Calculated properties

* amorphous In-Ga mixed oxide with a molar In-to-Ga ratio of 1:2, Ga atom (bonded to 5 O; 2.95 Å from the defect) at an O vacancy with one H 3.4 Å away (charge +1; as H on metal; the missing O was bonded to 1 In and 3 Ga; the metals nearest to the vacant site are Ga at 1.8 Å, Ga at 2.0 Å, Ga at 2.2 Å, In at 2.7 Å and Ga at 3.3 Å): r2SCAN meta-GGA (remark: such values missed their lab check; a learned potential made the glass) ⁷¹Ga quadrupole coupling C_Q (eQV_zz/h) 11.2 MHz, electric-field-gradient (EFG) asymmetry η 0.46
* non-crystalline In–Ga–Zn oxide with [In]:[Ga]:[Zn] = 1:4:1, Ga atom (bonded to 5 O; 2.59 Å from the defect) at interstitial H (charge -1; as a hydroxyl; nearest metals Ga at 2.4 Å, Ga at 2.5 Å, Ga at 2.6 Å, Ga at 3.0 Å and In at 3.1 Å): HSE06 on r2SCAN geometries (remark: such values missed their lab check; a learned potential made the glass; metals trap two of the electrons, and in HSE06 such forms are almost never as stable as charge +1) ⁷¹Ga quadrupole coupling C_Q (eQV_zz/h) 28.3 MHz
* a-InGaZnO₄ model prepared by cooling at 3 K/ps, Ga atom (bonded to 4 O; 3.89 Å from the defect) at an O vacancy holding one H (charge -1; as H on metal; the missing O was bonded to 2 In and 1 Zn; nearest metals In at 1.8 Å, In at 1.9 Å, Zn at 2.2 Å, Ga at 3.3 Å and Zn at 3.5 Å): HSE06 on r2SCAN geometries (remark: such values missed their lab check; a learned potential made the glass; it may ionize in a larger cell; metals trap two of the electrons, and in HSE06 such forms are almost never as stable as charge +1) ⁷¹Ga quadrupole coupling C_Q (eQV_zz/h) -9.4 MHz
* amorphous Ga-Zn mixed oxide with a molar Ga-to-Zn ratio of 2:1, Ga atom (bonded to 5 O; to 4 O without the defect; 3.95 Å from the defect) at an O vacancy (charge +2; the missing O was bonded to 2 Ga and 1 Zn; nearest metals Zn at 2.2 Å, Ga at 2.9 Å, Ga at 3.4 Å, Ga at 3.4 Å and Zn at 3.4 Å): r2SCAN meta-GGA (remark: such values missed their lab check; a learned potential made the glass; includes a lasting rearrangement of the glass) ⁷¹Ga quadrupole coupling C_Q (eQV_zz/h) -16.3 MHz, electric-field-gradient (EFG) asymmetry η 0.41
* Ga₂O₃ in the amorphous state, Ga atom (bonded to 5 O; 1.62 Å from the defect) at an O vacancy (charge +2; the missing O was bonded to 3 Ga; nearest metals Ga at 1.6 Å, Ga at 2.1 Å, Ga at 2.2 Å, Ga at 3.1 Å and Ga at 3.3 Å): HSE06 on r2SCAN geometries (remark: such values missed their lab check; a learned potential made the glass; includes a lasting rearrangement of the glass) ⁷¹Ga quadrupole coupling C_Q (eQV_zz/h) 20.7 MHz
* non-crystalline In–Ga–Zn oxide with [In]:[Ga]:[Zn] = 1:1:2, Ga atom (bonded to 4 O; 3.22 Å from the defect) at two interstitial H from a split H2 (charge 0; as one H on metal and a hydroxyl; the metals nearest to either H are Zn at 1.6 Å, Zn at 2.5 Å, In at 2.6 Å, In at 2.6 Å and In at 2.8 Å): LAK on r2SCAN geometries (remark: such values missed their lab check; a learned potential made the glass) ⁷¹Ga quadrupole coupling C_Q (eQV_zz/h) 25.2 MHz
* amorphous Ga-Zn mixed oxide with a molar Ga-to-Zn ratio of 1:1, Ga atom (bonded to 5 O; 3.16 Å from the defect) at interstitial H (charge -1; as H on metal; nearest metals Zn at 1.6 Å, Zn at 1.7 Å, Ga at 3.2 Å, Ga at 3.2 Å and Ga at 3.5 Å): LAK on r2SCAN geometries (remark: such values missed their lab check; a learned potential made the glass; usually not the lowest form at this charge; includes a lasting rearrangement of the glass) ⁷¹Ga quadrupole coupling C_Q (eQV_zz/h) 20.9 MHz
* non-crystalline In–Ga–Zn oxide with [In]:[Ga]:[Zn] = 4:1:1, Ga atom (bonded to 5 O; 3.79 Å from the defect) at an O vacancy with one H 3.5 Å away (charge -1; as H on metal; the missing O was bonded to 2 In and 1 Ga; the metals nearest to the vacant site are In at 1.7 Å, In at 1.8 Å, In at 2.1 Å, In at 3.0 Å and In at 3.6 Å): r2SCAN meta-GGA (remark: such values missed their lab check; a learned potential made the glass; it may ionize in a larger cell; metals trap two of the electrons, and in HSE06 such forms are almost never as stable as charge +1) ⁷¹Ga quadrupole coupling C_Q (eQV_zz/h) -6.5 MHz, electric-field-gradient (EFG) asymmetry η 0.59
* non-crystalline In–Ga–Zn oxide with [In]:[Ga]:[Zn] = 1:2:1, Ga atom (bonded to 5 O; 3.63 Å from the defect) at an O vacancy (charge 0; the missing O was bonded to 1 In and 2 Zn; nearest metals Zn at 1.6 Å, In at 1.6 Å, Zn at 1.9 Å, Ga at 3.4 Å and Ga at 3.6 Å): r2SCAN meta-GGA (remark: such values missed their lab check; a learned potential made the glass) ⁷¹Ga quadrupole coupling C_Q (eQV_zz/h) 14.4 MHz, electric-field-gradient (EFG) asymmetry η 0.51
* amorphous In-Ga mixed oxide with a molar In-to-Ga ratio of 2:1, Ga atom (with a share of the trapped electrons; neighbours O at 1.93, 1.93, 2.01 and 2.05 Å; nearest metal In at 2.86 Å; 1.86 Å from the defect) at an O vacancy (charge 0; the missing O was bonded to 1 In and 2 Ga; nearest metals In at 1.5 Å, Ga at 1.9 Å, In at 3.2 Å, Ga at 3.2 Å and Ga at 3.4 Å): HSE06 on r2SCAN geometries (remark: such values missed their lab check; a learned potential made the glass; includes a lasting rearrangement of the glass) ⁷¹Ga quadrupole coupling C_Q (eQV_zz/h) -12.4 MHz, electric-field-gradient (EFG) asymmetry η 0.51
* amorphous Ga-Zn mixed oxide with a molar Ga-to-Zn ratio of 1:5, Ga atom (neighbours O at 1.82, 1.82, 1.83 and 1.93 Å; nearest metal Zn at 3.04 Å; 2.48 Å from the defect) at interstitial H (charge +1; as a hydroxyl; nearest metals Ga at 2.5 Å, Zn at 2.6 Å, Zn at 2.9 Å, Zn at 2.9 Å and Zn at 3.0 Å): HSE06 on r2SCAN geometries (remark: such values missed their lab check; a learned potential made the glass) ⁷¹Ga quadrupole coupling C_Q (eQV_zz/h) 19.3 MHz, electric-field-gradient (EFG) asymmetry η 0.74
* amorphous Ga-Zn oxide (Ga:Zn = 5:1), Ga atom (bonded to 4 O at 1.80 to 1.88 Å), defect-free, quenched sample 6: r2SCAN with semicore states (remark: such values missed their lab check; a learned potential made the glass) ⁷¹Ga quadrupole coupling C_Q (eQV_zz/h) -12.5 MHz
* amorphous In-Ga oxide (In:Ga = 1:5), Ga atom (bonded to 4 O; 3.94 Å from the defect) at interstitial H (charge +1; as a hydroxyl; nearest metals Ga at 2.5 Å, Ga at 2.6 Å, In at 2.8 Å, Ga at 2.8 Å and Ga at 2.8 Å): LAK on r2SCAN geometries (remark: such values missed their lab check; a learned potential made the glass; includes a lasting rearrangement of the glass) ⁷¹Ga quadrupole coupling C_Q (eQV_zz/h) -19.3 MHz
* non-crystalline In–Ga–Zn oxide with [In]:[Ga]:[Zn] = 5:1:6, Ga atom (bonded to 4 O; 3.09 Å from the defect) at interstitial H (charge -1; as a hydroxyl; nearest metals Zn at 2.4 Å, Zn at 2.4 Å, In at 2.6 Å, In at 2.7 Å and Ga at 3.1 Å): HSE06 on r2SCAN geometries (remark: such values missed their lab check; a learned potential made the glass; it may ionize in a larger cell; metals trap two of the electrons, and in HSE06 such forms are almost never as stable as charge +1) ⁷¹Ga quadrupole coupling C_Q (eQV_zz/h) 21.7 MHz
* amorphous Ga-Zn oxide (Ga:Zn = 1:2), Ga atom (with a share of the trapped electrons; neighbours O at 1.84, 1.88 and 1.92 Å; nearest metal Zn at 2.53 Å; 1.54 Å from the defect) at an O vacancy (charge 0; the missing O was bonded to 2 Ga and 2 Zn; nearest metals Ga at 1.5 Å, Zn at 1.5 Å, Ga at 1.9 Å, Zn at 2.9 Å and Ga at 3.5 Å): LAK on r2SCAN geometries (remark: such values missed their lab check; a learned potential made the glass; the sign means little, as η is near 1) ⁷¹Ga quadrupole coupling C_Q (eQV_zz/h) 14.9 MHz, electric-field-gradient (EFG) asymmetry η 0.87
* amorphous In-Ga mixed oxide with a molar In-to-Ga ratio of 1:1, Ga atom (bonded to 5 O; 3.47 Å from the defect) at an O vacancy (charge 0; the missing O was bonded to 3 In and 1 Ga; nearest metals Ga at 1.5 Å, In at 2.0 Å, In at 2.4 Å, In at 2.5 Å and Ga at 3.5 Å): HSE06 on r2SCAN geometries (remark: such values missed their lab check; a learned potential made the glass) ⁷¹Ga quadrupole coupling C_Q (eQV_zz/h) -11.8 MHz
* amorphous In-Ga-Zn oxide (In:Ga:Zn = 2:3:1), Ga atom (bonded to 4 O at 1.81 to 1.89 Å) (the 3rd highest in coupling of 3 such), defect-free, quenched sample 4: LAK on r2SCAN geometries (remark: such values missed their lab check; a learned potential made the glass) ⁷¹Ga quadrupole coupling C_Q (eQV_zz/h) -21.1 MHz
* non-crystalline In–Ga–Zn oxide with [In]:[Ga]:[Zn] = 3:1:1, Ga atom (bonded to 4 O at 1.87 to 1.89 Å), defect-free, melt-quenched sample 6: r2SCAN with semicore states (remark: such values missed their lab check; a learned potential made the glass) ⁷¹Ga quadrupole coupling C_Q (eQV_zz/h) -13.7 MHz
* non-crystalline In–Ga–Zn oxide with [In]:[Ga]:[Zn] = 2:1:2, Ga atom (bonded to 4 O; 3.58 Å from the defect) at interstitial H (charge -1; as a hydroxyl; nearest metals Zn at 2.6 Å, Zn at 2.7 Å, In at 2.7 Å, Ga at 3.0 Å and Zn at 3.2 Å): HSE06 on r2SCAN geometries (remark: such values missed their lab check; a learned potential made the glass; it may ionize in a larger cell; metals trap two of the electrons, and in HSE06 such forms are almost never as stable as charge +1; includes a lasting rearrangement of the glass) ⁷¹Ga quadrupole coupling C_Q (eQV_zz/h) 8.1 MHz